Simulation summary

the Cl-doped Σ27(115)[1-10] STGB in fcc Cu (1 solute atom per 1.00 nm²) was studied in RPBE (remark: the same calculation in r2SCAN missed its lab check), where its ΔE$_{seg}$ for the most stable segregation site, bulk Cu substitutional reference (negative = attractive) equals -0.44 eV.